{"formula": "a single W adatom on one layer of pseudomorphic Pt on Ir(111)", "xc": "RPBE", "remark": "not checked against measurements; the added element's arrangement is assumed", "lowest hopping diffusion barrier [eV]": 0.286, "adatom–substrate atom exchange barrier [eV]": 0.566}